First-principles data

Task: estimate the hybrid DFT (HSE06) result for VCs2Br5 (I4mm).
Answer: calculated band gap 2.60 eV

Task: estimate the hybrid DFT (HSE06) result for MoSiP3O11 (R-3c).
Answer: calculated band gap 4.38 eV

Q: What does hybrid DFT (HSE06) give for Tl3BSe3 (P2_1/m)?
A: The calculated band gap is 1.23 eV.

Task: estimate the hybrid DFT (HSE06) result for PuNaRb2O4 (P2/m).
Answer: calculated band gap 3.06 eV

Task: estimate the hybrid DFT (HSE06) result for CoYNaCl6 (P-31c).
Answer: calculated band gap 4.54 eV

Q: What does hybrid DFT (HSE06) give for KNaTl2Cl8 (I-4)?
A: The calculated band gap is 3.46 eV.

Task: estimate the r2SCAN+rVV10 result for ZnYCsBr6 (P312).
Answer: calculated band gap 3.95 eV

Task: estimate the hybrid DFT (HSE06) result for TaMn2O5 (Cmcm).
Answer: calculated band gap 0.00 eV

Q: What does hybrid DFT (HSE06) give for CsGeAt3 (R3m)?
A: The calculated band gap is 0.84 eV.

Q: What does DFT (r2SCAN) give for Al2Au5Mn (Pbam)?
A: The calculated band gap is 0.00 eV.

Task: estimate the hybrid DFT (HSE06) result for half-Heusler SnRhTa.
Answer: calculated band gap 1.62 eV

Task: estimate the r2SCAN+rVV10 result for Bi8Cu3Y4 (P-4m2).
Answer: calculated band gap 0.00 eV

Task: estimate the DFT (r2SCAN) result for Sr2Ga2F10·H2O (Cmce).
Answer: calculated band gap 6.74 eV

Q: What does hybrid DFT (HSE06) give for Nb3ScBi6O18 (P1)?
A: The calculated band gap is 3.81 eV.

Task: estimate the r2SCAN+rVV10 result for NpAg2K2Se4 (C2/m).
Answer: calculated band gap 0.70 eV

Q: What does hybrid DFT (HSE06) give for PtCuO2 (Pmmm)?
A: The calculated band gap is 0.00 eV.

Task: estimate the hybrid DFT (HSE06) result for NiSr2H4 (Pmmn).
Answer: calculated band gap 1.48 eV

Task: estimate the DFT (r2SCAN) result for LaMg6Zn4 (P-6m2).
Answer: calculated band gap 0.00 eV

Q: What does hybrid DFT (HSE06) give for SrMgUO5 (C2/c)?
A: The calculated band gap is 4.04 eV.

Task: estimate the hybrid DFT (HSE06) result for KThO5As (C2/c).
Answer: calculated band gap 4.56 eV

Q: What does r2SCAN+rVV10 give for CdAs2 (P4_12_12)?
A: The calculated band gap is 1.12 eV.
In experiments on CdAs2 (tetragonal, I4122), the band gap is 1.0 eV.

Task: estimate the r2SCAN+rVV10 result for Ba2GeAsN (P21/m).
Answer: calculated band gap 0.19 eV

Task: estimate the hybrid DFT (HSE06) result for MnRaF4 (Cmc2_1).
Answer: calculated band gap 4.97 eV

Task: estimate the DFT (r2SCAN) result for Lu2O2Se (P-3m1).
Answer: calculated band gap 2.51 eV